Pt₇Sc (Fm3̄m) / PET-OMAD-S (machine-learned potential) / lowest ω_opt(Γ) (< 0 if imaginary): 91.69 cm⁻¹
ScCuPb (P-62m), +1.6% biaxial strain in the (10-10) plane / r2SCAN meta-GGA / volume: 20 Å³/atom
15R-SiC, uniaxial strain ε = -1.6% along [11̄00] / r2SCAN meta-GGA / orientationally averaged effective hole mass (harmonic average): 0.670 m_e / elastic strain energy: 4.235 meV/atom / uniaxial normal stress (compression negative): -8.159 GPa [measured: unstrained SiC (6H, P63mc): hole mass = 1 m_e]
Al₄NiCoPt₂ (P4mm) / PET-OMat-S (machine-learned potential) / lowest ω_opt(Γ) (< 0 if imaginary): 46.66 cm⁻¹